First-principles data

1. GaN (gallium(III) nitride), Be dopant on a Ga site (BeGa), defects of charge -1 at 1 × 10²⁰ cm⁻³, no scattering by free electrons or holes: PBEsol (partly with r2SCAN force constants) + T-matrix and Boltzmann transport (remark: the same calculation in r2SCAN missed its lab check on dopants that give free carriers; the defect's scattering is probably a little low) lattice thermal conductivity perpendicular to the c axis at 300 K 153 W/(m·K), c-axis lattice thermal conductivity κL at 300 K 147 W/(m·K)
2. 4H-SiC (P63mc), In on C's site, 4H polytype, hexagonal (h) C site, charge +1, 2 unpaired electrons, no free-carrier scattering, averaged over directions: PBEsol (partly with r2SCAN force constants) + T-matrix and Boltzmann transport (remark: the same calculation in r2SCAN missed its lab check on dopants that give free carriers; the defect's scattering is probably a little low; leaves out scattering by the defect's spin or reorientation; from a small supercell, whose images affect the defect strongly; sensitive to a small gap between the defect's levels) 300 K lattice thermal conductivity at a defect density of 1E17 cm-3 422 W/(m·K), 300 K lattice thermal conductivity at a defect density of 1E18 cm-3 397 W/(m·K), kL (300 K, defect conc. 1e19 cm⁻³) 283 W/(m·K), κph (T = 300 K, N_def = 1 × 10²⁰ cm⁻³) 114 W/(m·K)
3. α-gallia, Na dopant on a Ga site (NaGa), defects of charge -2 at 1 × 10²⁰ cm⁻³, no scattering by free electrons or holes: PBEsol (partly with r2SCAN force constants) + T-matrix and Boltzmann transport (remark: the same calculation in r2SCAN missed its lab check on dopants that give free carriers; the defect's scattering is probably a little low) lattice thermal conductivity perpendicular to the c axis at 300 K 14.0 W/(m·K), c-axis lattice thermal conductivity κL at 300 K 14.6 W/(m·K)
4. AlN (aluminium nitride), Sb dopant on an Al site (SbAl), q = -2, defect density 1×10²⁰ cm⁻³, without phonon-carrier scattering, orientational average: HSE06 (partly with r2SCAN force constants) + T-matrix and Boltzmann transport (remark: the same calculation in r2SCAN missed its lab check on dopants that give free carriers; the defect's scattering is probably a little low; from a small supercell, whose images affect the defect strongly) LTC at 300 K with the defect modelled solely by changes in interatomic force constants 110 W/(m·K)
5. rhombohedral ZnInGaO4 (IGZO) (R3m), Ca dopant on an In site (CaIn), ordered structure, -1 charge state, defect concentration 1×10²⁰ cm⁻³, electron-phonon scattering neglected: r2SCAN + T-matrix and Boltzmann transport (remark: this method missed its lab check on dopants that give free carriers; the defect's scattering is probably a little low; the real, disordered material conducts heat much less well) lattice thermal conductivity perpendicular to the c axis at 300 K 25.1 W/(m·K), c-axis lattice thermal conductivity κL at 300 K 18.7 W/(m·K)
6. C (Fd-3m), Er on C's site, charge -1, no free-carrier scattering, 1e20 defects/cm³: PBEsol (partly with r2SCAN force constants) + T-matrix and Boltzmann transport (remark: the same calculation in r2SCAN missed its lab check on dopants that give free carriers; from a small supercell, whose images affect the defect strongly) κ_lat at 300 K with the defects modeled as pure mass disorder 500 W/(m·K), LTC at 300 K with the defect modelled solely by changes in interatomic force constants 481 W/(m·K)
7. sapphire (aluminium oxide), interstitial F (F_{i}), defects of charge -1 at 1 × 10²⁰ cm⁻³, no scattering by free electrons or holes: HSE06 (partly with r2SCAN force constants) + T-matrix and Boltzmann transport (remark: the same calculation in r2SCAN missed its lab check on dopants that give free carriers; the defect's scattering is probably a little low) lattice thermal conductivity perpendicular to the c axis at 300 K 30.8 W/(m·K), c-axis lattice thermal conductivity κL at 300 K 32.4 W/(m·K)
8. Si (elemental silicon), interstitial Mo (Mo_{i}), charge state q = 0: r2SCAN + T-matrix and Boltzmann transport (remark: this method missed its lab check; rough, as it's largely extrapolated to long waves) κL at 300 K with 1 × 10²¹ defects/cm³ 23.2 W/(m·K)
9. c-boron nitride, As dopant on a B site (AsB), defects of charge +2 at 1 × 10²⁰ cm⁻³, no scattering by free electrons or holes: r2SCAN + T-matrix and Boltzmann transport (remark: this method missed its lab check on dopants that give free carriers; the defect's scattering is probably a little low) LTC at 300 K with the defect modelled solely by changes in interatomic force constants 634 W/(m·K)